We ran r2SCAN+rVV10//rev-vdW-DF2 on *MoOF4 → *MoOF3 + *F on Mo(110) predosed with aluminum to 14.3 atoms nm⁻² (slab cell with a surface area of 1.12 nm²) (remark: the same calculation in rev-vdW-DF2 missed its lab check on clean surfaces' barriers; an adsorbed state may be short-lived; it may split as it lands) and found that its barrier height from the adsorbed reactant to the transition state is 0.52 eV.
We ran PBEsol on the band of the torsion of OH bonded to Si (mixed with the C-O stretch of O bonded to Al and C; the lower in wavenumber of 2 such; one mode per cell) at the reacting site after the step O-SiMe3* + AlMe2(OiPr) → O-AlMe(OiPr)* + SiMe4 (earlier: SiMe3(NMe2) binds at O-H and loses NMe2 as HNMe2) on α-cristobalite SiO2(101) surface with 4.9 single silanol groups per nm² (1.6 nm² per periodic cell) (remark: not checked against measurements; the product may have lower forms) and found that its infrared intensity per cell for polarization perpendicular to the surface is 1.6 km/mol.
We ran r²SCAN on the Si adatom on Pd-terminated Fe2P-type Pd2Si(11-20) (ideal cut, lowest-energy termination) (remark: this method missed its lab check on pure metals' adatoms; a lower path may exist; no saddle was resolved above the path's highest minimum; the saddle point is unconfirmed; this ideal face wouldn't be stable in equilibrium; the crystal distorts easily, so it may depend on the cell) and found that its E_m∥, migration barrier in the [001] direction is 0.93 eV, its E_f + E_m, diffusion ∥ [001], stoichiometric, 300 °C is 1.16 eV, its migration barrier along [001] relative to the lowest metastable state on the path is 0.41 eV, its activation energy for migration across [001] is 0.96 eV and its activation energy for diffusion perpendicular to [001] (formation + migration), stoichiometric crystal at 300 °C is 1.19 eV.
We ran ωB97M-V/SMD//B3LYP-D4 on the aqueous Ge(OH)3-OGe(OH)3 + H3PO4 reaction (Ge–O cleavage, GeO2 cluster model) (6 additional explicit H₂O, etchant at 1 mol L⁻¹, associative reaction path) (remark: this method missed its lab check; no saddle was found, so a constrained structure stands in for it) and found that its Gibbs free energy of TS3 (Ge-O bond cleavage) relative to the separated reactants at 25 °C is 29.9 kJ mol⁻¹.
When an O atom (bonded to 1 In and 2 Ga; 3.20 Å from the defect) at an O vacancy (charge +2; the missing O was bonded to 2 In and 1 Ga; nearest metals In at 2.1 Å, In at 2.7 Å, Ga at 3.0 Å, Ga at 3.0 Å and Ga at 3.2 Å) in amorphous In-Ga oxide (In:Ga = 1:1) is calculated with r²SCAN (remark: not checked against measurements; a learned potential made the glass; includes a lasting rearrangement of the glass; without the cell's charged background, about 0.2 eV higher per unit of positive charge; with the core hole its sign may differ), the ΔE_B(O 1s, initial state) with respect to the pristine-film O average is -0.35 eV and the initial-state O 1s core-level binding energy shift relative to the same atom in the defect-free structure is 0.01 eV.
When the aqueous-phase complexation reaction WO2(OH)2(H2O)2 + C7H6O3 ⇌ WO(C7H4O3)(OH)2(H2O) + 2 H2O (ligand, in any protonation state: salicylate) is calculated with PBE0-D3(BJ)/SMD//B3LYP-D4 with no outer waters (remark: not checked against measurements, and ωB97M-V/SMD's mean absolute error on binding constants is 9.3 log units), the log K at 25 °C is 1.2.
When an In atom (bonded to 6 O; 3.19 Å from the defect) at interstitial H (charge -1; as a hydroxyl; nearest metals Zn at 2.5 Å, Ga at 2.7 Å, In at 2.7 Å, Zn at 2.7 Å and In at 2.9 Å) in amorphous In-Ga-Zn oxide (In:Ga:Zn = 3:1:1) is calculated with r²SCAN (remark: such values missed their lab check, which had only other elements; a learned potential made the glass; it may ionize in a larger cell; metals trap two of the electrons, and in HSE06 such forms are almost never as stable as charge +1), the C_Q(¹¹⁵In) is -253 MHz and the quadrupolar asymmetry is 0.27.
We ran DD-PBE0 on HSE06 geometries on the O–N complex (O_i–N_Ge) in germanium (at the measured lattice, charge 0, spin 1/2, about C1 symmetry, nucleus: O with 2 Ge at 1.77 to 1.80 Å, part of the defect, 3.48 Å from the atom with the most spin) (remark: rough, as it's sensitive to the k-mesh) and found that its ¹⁷O isotropic hyperfine coupling constant is -3.28 MHz and its ¹⁷O anisotropic hfi parameter (A∥ − a)/2 is -0.76 MHz.
When a Mo dopant on an In site in c-indium(III) oxide (charge +1, spin 1, on the In site with 6 O at a mean 2.19 Å, about C2 symmetry, nucleus: In with 6 O at 2.17 to 2.27 Å, 3.38 Å from the atom with the most spin, mean of 2 alike) is calculated with PBEsol on HSE06 geometries, the C_Q(¹¹⁵In) is 170 MHz and the ∫(ρ↑ − ρ↓) dV over the atom's Voronoi cell is 0.018 electrons.
We ran PBEsol on r2SCAN geometries on a Cr dopant on a Nb site in niobium disilicide (P6222, No. 180) (remark: not checked against measurements) and found that its heat of solution of chromium (references: bulk Cr and bulk Nb) is 1.29 eV.
We ran r2SCAN on HSE06 geometries on the La–Hf complex (La_Al–Hf_Al) in alpha-aluminum oxide (R-3c, No. 167) (charge 0, spin 1/2, about C3 symmetry, nucleus: O with 3 Al at 1.80 to 1.94 Å and 1 La at 2.16 Å, 4.05 Å from the atom with the most spin, mean of 3 alike) and found that its ¹⁷O quadrupole coupling constant is 3.85 MHz and its ∫(ρ↑ − ρ↓) dV over the atom's Voronoi cell is 0.005 electrons.
We ran PBEsol on rescaled r2SCAN geometries on cleavage along a (111) plane decorated with H interstitials in carbon (Fd-3m, No. 227) (hydrogen sheet concentration 9.12/nm², equivalent to 1 in every 2 primitive planar cells, neutral supercell, split at an interlayer distance of 1.54 Å) (remark: not checked against measurements; may be of another magnetic state; the guests' form in the crystal is probably only metastable) and found that its change in unrelaxed cleavage energy per H atom with respect to the pristine crystal is -5.25 eV, its rigid-block cohesive strength estimated at the separation of maximum traction in r2SCAN is 45.3 GPa and its relative change in peak traction compared with the pure crystal, estimated at the r2SCAN peak opening is -57.4 %.